[r2SCAN meta-GGA] hexagonal LaCo6Si4 (lanthanum cobalt silicide) in P-6m2, No. 187: elastic stiffness C11 = 303 GPa, elastic stiffness C12 = 94.6 GPa, elastic stiffness C13 = 114 GPa, elastic stiffness C33 = 289 GPa, elastic stiffness C44 = 115 GPa
[r2SCAN meta-GGA] monoclinic CaGeIrO5 in C2/c, No. 15: linear pressure coefficient of E_g = -4.2 meV/GPa, calculated band gap volume deformation potential = 0.48 eV, calculated V(∂E_g^dir/∂V) = 1.06 eV, log-log slope of magnetic moment versus volume = 2.40, bulk modulus under hydrostatic loading = 115 GPa
[HSE06 hybrid DFT] orthorhombic Fr2CrAs2 (francium chromium arsenide) in Ibam, No. 72: calculated bandgap = 0.00 eV
[r2SCAN meta-GGA] tetragonal Mo-Pt-Zn compound MoPt6Zn in P4/mmm, No. 123: density of states at the Fermi energy including spin-orbit interaction = 0.52 per eV per atom